Formula; System; Functional; Remark; Result
breaking of the silicon-silicon bond in Si(SiH3)F2-SiH3 (a molecular model of silicon) by the OH⁻ ion in water; 4 further explicit waters, etchant at 1 mol/L, an alternative to the lowest path found, associative path; DLPNO-CCSD(T)/CBS//B3LYP-D4 plus ωB97M-V/SMD solvation; this method missed its lab check; Gibbs free energy barrier at 25 °C (largest rise from the reactants or any preceding minimum) 42.8 kJ mol⁻¹
zinc blende AlN co-doped with 37.5% Mg and 12.5% Mo on the cation sites; stress-free, one quasi-random Al24Mg18Mo6N48 cell; DFT (LDA); not checked against measurements; lattice parameter a 4.506 angstrom